Calculated properties

[hybrid DFT (HSE06)] HfO2 (hafnium oxide) (space group Pca2_1, orthorhombic), La at the Hf position adjacent to a H interstitial defect (La_{Hf}–H_{i}), charge -1, spin 1/2, about C1 symmetry, nucleus: O with 1 H at 1.61 Å, 2 Hf at 2.03 to 2.09 Å and 1 La at 2.26 Å, 1.61 Å from the atom with the most spin (remark: this charge is never the stable one; the electron may be partly the host's own): ¹⁷O HFC principal value Aii (lowest in magnitude) = -54.9 MHz, intermediate-magnitude principal value of the ¹⁷O hyperfine tensor = -55.0 MHz, largest-magnitude principal value of the ¹⁷O hyperfine tensor = -181 MHz, core spin-polarisation contribution to A_iso(¹⁷O) = 35.1 MHz
[hybrid DFT (HSE06)] α-alumina, Pd at the Al position (PdAl), charge 0, spin 1/2, about C1 symmetry, nucleus: O with 3 Al at 1.83 to 1.97 Å and 1 Pd at 1.98 Å, 1.98 Å from the atom with the most spin: ¹⁷O HFC principal value Aii (lowest in magnitude) = -9.74 MHz, intermediate-magnitude principal value of the ¹⁷O hyperfine tensor = -9.92 MHz, largest-magnitude principal value of the ¹⁷O hyperfine tensor = -20.3 MHz, core spin-polarisation contribution to A_iso(¹⁷O) = 1.99 MHz